Simulation summary

CCSD(T)//ωB97X-D3(BJ) gives the gas-phase ligand exchange HfH3F + SiH4 → HfH4 + SiH3F (remark: not checked against measurements) an enthalpy of reaction at 298 K of 131.6 kJ/mol.
rev-vdW-DF2 gives the reaction Ir(MeCp)(cod)* → Ir(cyclo[C(CH2)CHCHCHCH])(cod)* + H* on Ir(111) precovered with 5.6 CO per nm² (1.61 nm² cell, cod: 1,5-cyclooctadiene) (remark: this method missed its lab check on clean surfaces' barriers; any barrier to entering the layer is left out) a transition-state level on the energy profile, with the gas-phase reactant as zero of -0.39 eV.
HSE06 ΔSCF on r²SCAN+rVV10 geometries predicts that a surface Zn atom (bonded to 4 O; 1.3 Å below the adsorbate-free surface's top heavy atom; one of 2 alike) beside intact adsorbed BF3 on hydroxylated (0001) slab of wurtzite ZnO (bridging OH: 5.6 nm⁻²) (surface coverage 0.92 nm⁻²) (remark: its lab check passed, but had no case like this; the slab has an unscreened polarization field; the slab's own field lowers the top's lines by roughly 0.2 eV against the substrate's; its calibration, in a metal, may not carry over; a bond of the surface opens) has a Zn 2p3/2 core-level binding energy (CLBE, from the surface's pre-adsorption vacuum level, aligned to one measured peak) of 1024.51 eV.
RPBE//rev-vdW-DF2 predicts that atomic I adsorbed on Al/Cu-terminated θ-CuAl2(101) (remark: the same calculation in rev-vdW-DF2 missed its lab check) has a ΔE_ads (negative for stable adsorption) of -2.40 eV and an E_f (vs. HI(g), H2(g)) of -1.37 eV.
r²SCAN+rVV10 gives perovskite (SrTiO3)_8 containing 4 Sr-site Bi and 4 Ti-site Sc (single SQS, unstressed, space group Cc (No. 9)) (remark: not checked against measurements) an effective coordination number (ECN) of bismuth of 5.2, a max. Bi displacement from ideal site of 0.68 Å, an average length of the bonds to titanium of 1.934 Å, a length of the shortest bond to any titanium atom of 1.819 Å, an effective coordination number (ECN) of titanium of 5.2 and a max. Ti displacement from ideal site of 0.26 Å.
r²SCAN molecular dynamics predicts that one impact of a neutral 25 eV Xe atom on CH3-functionalized amorphous SiO2 (4.1 Si-CH3 per nm²) (θi = 0°, aimed at a spot 0.1 Å from the highest-lying Si atom, trajectory line 1.28 Å from H lying 1.7 Å above the top and 1.40 Å from C lying 0.8 Å above the top, T = 0 K, depth counted down from the host's highest atom, negative above it) (remark: the total energy wasn't well conserved; one trajectory, not a mean; a learned potential made the glass) has a net potential-energy increase ΔEp after 1.3 fs of -0.01 eV, a net potential-energy increase ΔEp after 11.8 fs of 0.05 eV, a net potential-energy increase ΔEp after 22.3 fs of 0.43 eV, a net potential-energy increase ΔEp after 32.8 fs of 1.22 eV, a net potential-energy increase ΔEp after 44.8 fs of 2.62 eV and a net potential-energy increase ΔEp after 56.8 fs of 6.55 eV.
DFT-PBEsol gives the band of the antisymmetric Mo-O stretch of O bonded to Mo (one mode per cell) at the reacting site after the step O-H* + MoO2Cl2 → O-MoO2Cl* + HCl on TiN(111) capped by a complete O layer occupying the sites the next N layer would take, one O in three bearing H (simulation cell of 0.9 nm²) (remark: an idealized termination; the product may have lower forms) a bond length averaged over the stretching bonds of 1.711 Å.
B2GP-PLYP-D3(BJ)//ωB97X-D3(BJ) gives the gas-phase dissociative ionization e⁻ + Si(OMe)3(Me-amd) → Si(OMe)2(Me-amd)⁺ + OCH3 + 2 e⁻ (Me-amd: N,N'-dimethylacetamidinato) (remark: not checked against measurements) a thermodynamic threshold energy at 0 K of 8.97 eV.
RPBE on r²SCAN geometries gives dissolved Be in RhSi [Pnma] (rich limits set by the pure elements or spontaneous vacancies, ignoring other compounds) (remark: not checked against measurements) an activation energy for interstitial diffusion at equilibrium under Rh-rich conditions, referenced to the most stable site of 2.36 eV and an activation energy for interstitial diffusion at equilibrium under Si-rich conditions, referenced to the most stable site of 1.57 eV.
hybrid DFT (HSE06) gives Zr on Hf's site next to interstitial Cu in monoclinic HfO2 [P21/c] (in its lowest form at each charge) (remark: the supercell may bias an open shell's anisotropy; not checked against measurements) a formation energy relative to the unstrained crystal at -1.5% hydrostatic volume strain, charge +2, Fermi energy at the valence band edge of 132 meV, a formation energy relative to the unstrained crystal at +1.5% hydrostatic volume strain, charge +2, Fermi energy at the valence band edge of -158 meV, a formation enthalpy change of the defect in charge state +2 with -2% equibiaxial strain in the (001) plane, Fermi energy at the valence-band edge of 201 meV, a formation enthalpy change of the defect in charge state +2 with +2% equibiaxial strain in the (001) plane, Fermi energy at the valence-band edge of -262 meV, a strain-induced shift in formation energy for charge state q = +2 with EF at the valence band maximum, uniaxial stress along [100], ε = -1% of 31 meV and a strain-induced shift in formation energy for charge state q = +2 with EF at the valence band maximum, uniaxial stress along [100], ε = +1% of -37 meV.
PBEsol ΔSCF on r²SCAN+rVV10 geometries gives a Cl atom (bonded to 2 In of the surface) of reacted ZrCl4 (split into Cl3Zr (on In and O) and Cl (on In)) on pristine bixbyite-type In2O3(111) (surface coverage 0.56 nm⁻²) (remark: its lab check passed, but had no case like this; other products may be lower) a Cl 2p3/2 core-level binding energy (CLBE, from the surface's pre-adsorption vacuum level, aligned to one measured peak) of 203.37 eV.
optB88-vdW//rev-vdW-DF2 predicts that the reaction NiCp(NO)(g) + 23/4 O2(g) → Ni(s) + 5 CO2(g) + 1/2 N2(g) + 5/2 H2O(g) (remark: this method missed its lab check, putting depositions too far uphill) has a ΔE_elec of reaction of -26.42 eV, a reaction free energy ΔG(T = 200 °C, pi = 1 bar for each gas) of -26.96 eV, a reaction free energy ΔG(T = 300 °C, pi = 1 bar for each gas) of -27.11 eV and a reaction free energy ΔG(T = 400 °C, pi = 1 bar for each gas) of -27.26 eV.
RPBE ΔSCF on r²SCAN+rVV10 geometries predicts that a surface Si atom (bonded to 3 Co and 2 Si, and to O of the adsorbate; 0.1 Å below the adsorbate-free surface's top heavy atom; one of 2 alike) beside intact adsorbed RuO4 on CoSi2(111) (bare, Si-Co-Si termination) (surface coverage 0.91 nm⁻²) (remark: its lab check passed, but had no case like this; partly dissociated, with a bond stretched by over 18%; may be in another magnetic state; at best metastable, as a reacted form is lower; a bond of the surface opens) has a Si 2p3/2 binding energy (referenced to the Fermi level, calibrated to one measured line) of 99.64 eV and a XPS chemical shift of Si 2p3/2 from the substrate component of 0.14 eV.
RPBE//rev-vdW-DF2 gives PF* dissociation to F* and P* on the Al-terminated Ni2Al3(10-11) surface (remark: not checked against measurements) a ΔrE for separately adsorbed species of -2.19 eV.
DFT (r2SCAN) predicts that an O atom (bonded to 3 In and 1 Ga; 3.93 Å from the defect) at an O vacancy (charge 0; the missing O was bonded to 2 In and 1 Ga; nearest metals In at 1.7 Å, In at 1.9 Å, Ga at 2.0 Å, In at 3.6 Å and In at 3.8 Å) in amorphous In-Ga-O with In:Ga = 2:1 (remark: not checked against measurements; a learned potential made the glass; with the core hole its sign may differ) has an initial-state contribution to the O 1s binding energy shift from the average over O atoms in the defect-free film of 0.21 eV and a change in the atom's initial-state O 1s binding energy on introducing the defect of -0.18 eV.
HSE06+D3(BJ)//r²SCAN+rVV10 predicts that a 4-atom Pd cluster on monolayer 1T-HfS2 (lowest form found, unreacted with the surface) (remark: the same calculation in r2SCAN+rVV10 missed its lab check; rests on an intact structure that is metastable against reacting with the surface) has an energy to split into supported clusters of 2 and 2 atoms of 0.05 eV.
DFT (r2SCAN) predicts that an O atom (bonded to 4 Zn at 1.93 to 1.99 Å) in amorphous In-Zn oxide (In:Zn = 1:3) (defect-free, quenched sample 6) (remark: such values missed their lab check; a learned potential made the glass) has a C_Q (e²qQ/h) of ¹⁷O of -1.68 MHz and an EFG asymmetry parameter η of 0.40.
DFT (r2SCAN) predicts that an In atom (bonded to 6 O; to 5 O without the defect; 2.61 Å from the defect) at interstitial H (charge -1; as a hydroxyl; nearest metals In at 2.6 Å, In at 2.8 Å, In at 2.8 Å, In at 2.8 Å and In at 3.2 Å) in amorphous In-Zn-O with In:Zn = 2:1 (remark: not checked against measurements; a learned potential made the glass; it may ionize in a larger cell; metals trap two of the electrons, and in HSE06 such forms are almost never as stable as charge +1; includes a lasting rearrangement of the glass; without the cell's charged background, about 0.2 eV higher per unit of positive charge; with the core hole its sign may differ) has an initial-state contribution to the In 1s binding energy shift from the average over In atoms in the defect-free film of 0.14 eV and a change in the atom's initial-state In 1s binding energy on introducing the defect of -0.36 eV.
transition-state theory on RPBE//r²SCAN+rVV10 gives the reaction PH3(g) → PH2* + H* (dissociative adsorption; PH2 goes to the Ga atom and H to the N atom) at two bonded surface atoms (bare Ga and bare N) on clean GaAs(110) (1.35 nm² cell) (remark: r2SCAN+rVV10 missed its lab check on barriers) a log10 of the number of barrier crossings per second per free site from the gas at 1 Torr, 400 °C of -2.8, a log10 of the number of barrier crossings per second per free site from the gas at 1 Torr, 550 °C of -1.7 and a log10 of the number of barrier crossings per second per free site from the gas at 1 Torr, 700 °C of -1.0.
optB88-vdW//rev-vdW-DF2 predicts that Al(C2H5)2F* → Al(C2H5)2* + F* over the clean Al-terminated D023-ZrAl3(110) surface (remark: the same calculation in rev-vdW-DF2 missed its lab check; a reactant or product has no intact minimum) has a forward activation barrier from the adsorbed reactant of 0.43 eV and a transition-state level on the energy profile, with the gas-phase reactant as zero of -1.26 eV.
ωB97M-V//ωB97X-D3(BJ) predicts that the gas-phase abstraction channel Cu(iPr-amd) + O → Cu(CH3CH(CH3)NC(CH2)NCH(CH3)CH3) + OH (iPr-amd: N,N'-diisopropylacetamidinate) (remark: this method missed its lab check on transition metals' reaction enthalpies) has an enthalpy of reaction at 298 K of -25.4 kJ/mol, a Gibbs free energy of reaction at 100 °C and 1 bar of -34.1 kJ/mol, a Gibbs free energy of reaction at 200 °C and 1 bar of -36.7 kJ/mol, a Gibbs free energy of reaction at 300 °C and 1 bar of -39.5 kJ/mol and a Gibbs free energy of reaction at 400 °C and 1 bar of -42.3 kJ/mol.
LAK on r²SCAN geometries predicts that a Ga atom (bonded to 5 O; 2.74 Å from the defect) at interstitial H (charge -1; as a hydroxyl; nearest metals Ga at 2.4 Å, Ga at 2.5 Å, Ga at 2.7 Å, Ga at 2.8 Å and In at 3.2 Å) in amorphous In-Ga oxide (In:Ga = 1:2) (remark: such values missed their lab check; a learned potential made the glass; it may ionize in a larger cell; metals trap two of the electrons, and in HSE06 such forms are almost never as stable as charge +1) has a ⁷¹Ga quadrupole coupling C_Q (eQV_zz/h) of 21.0 MHz.
B3LYP-D4/C-PCM with no outer waters gives TiCl(OH)4²⁻ (aq) (five-coordinate trigonal bipyramid, doublet state) an O–H bond length for the most positively charged H of 0.969 Å, a zero-point energy correction of 131.3 kJ/mol and a coordination number of Ti of 5.
r²SCAN on an unrelaxed geometry taken from a crystal gives gaseous Fe2(C9H20N3)2(hmds)2 (C9H20N3 has SMILES CCN(CC)C(=[N-])N(CC)CC) (derived from the crystal (space group P-1, 2 formula units per primitive cell)) (remark: the crystal's bond lengths may be wrong, to judge by measurements) an energy of the S = 4 state relative to the broken-symmetry S = 0 state of 45 kJ/mol, an energy of the S = 3 state relative to the broken-symmetry S = 0 state of 94 kJ/mol, an energy of the S = 2 state relative to the broken-symmetry S = 0 state of 146 kJ/mol, an energy of the S = 1 state relative to the broken-symmetry S = 0 state of 241 kJ/mol, an energy of the S = 5 state relative to the broken-symmetry S = 0 state of 300 kJ/mol and an energy of the S = 0 state relative to the broken-symmetry S = 0 state of 455 kJ/mol.